bare (10-10)-oriented GaN surface, ordered monolayer of the thiol C12H10S (R-SH → RS* + H*, R = biphenyl-4-yl, H* on a surface anion), molecules packed at 3.04 per nm², 1 to a cell
functional: r2SCAN+rVV10 on rev-vdW-DF2 geometries
remark: not checked against measurements
energy of reaction per attached molecule starting from the unfunctionalised substrate and the gas (negative if downhill): -3.63 eV

bare rutile TiO2(110), ordered monolayer of the carboxylic acid C13H23F3O2 (R-COOH → RCOO* + H*, R = 12,12,12-trifluorododecyl, H* on a surface anion), 2.61 molecules per nm², 1 per cell
functional: r2SCAN+rVV10 on rev-vdW-DF2 geometries
remark: not checked against measurements; sensitive to the slab's thickness
energy of reaction per attached molecule starting from the unfunctionalised substrate and the gas (negative if downhill): -2.88 eV

pristine (111) facet of Ir, ordered monolayer of the sulfonic acid C4H10O3S (R-SO3H → RSO3* + ½ H2, R = butyl), molecules packed at 5.24 per nm², 1 to a cell
functional: BEEF-vdW on rev-vdW-DF2 geometries
remark: not checked against measurements; a thicker slab probably binds a little more strongly
energy of reaction per attached molecule starting from the unfunctionalised substrate and the gas (negative if downhill): -0.43 eV

bare Ta(110), ordered monolayer of the amine C4H11N (R-NH2 → RNH2*, R = butyl), 3.72 molecules per nm², 2 per cell
functional: optB88-vdW on rev-vdW-DF2 geometries
remark: not checked against measurements
energy of reaction per attached molecule starting from the unfunctionalised substrate and the gas (negative if downhill): -1.40 eV

bare tetragonal SrTiO3(001), SrO-ended, ordered monolayer of the amine C4H11N (R-NH2 → RNH2*, R = butyl), molecules packed at 4.95 per nm², 3 to a cell
functional: r2SCAN+rVV10 on rev-vdW-DF2 geometries
remark: not checked against measurements
energy of reaction per attached molecule starting from the unfunctionalised substrate and the gas (negative if downhill): -1.07 eV

pristine (111) facet of Pt, ordered monolayer of the sulfonic acid C12H26O3S (R-SO3H → RSO3* + ½ H2, R = dodecyl), molecules packed at 4.28 per nm², 2 to a cell
functional: optB88-vdW on rev-vdW-DF2 geometries
remark: not checked against measurements; includes a rearrangement of the surface
energy of reaction per attached molecule starting from the unfunctionalised substrate and the gas (negative if downhill): -1.87 eV

pristine (111) facet of Al, ordered monolayer of the carboxylic acid C19H38O2 (R-COOH → RCOO* + ½ H2, R = octadecyl), molecules packed at 4.84 per nm², 1 to a cell
functional: r2SCAN+rVV10 on rev-vdW-DF2 geometries
remark: not checked against measurements; a thicker slab binds a little more weakly
energy of reaction per attached molecule starting from the unfunctionalised substrate and the gas (negative if downhill): -3.21 eV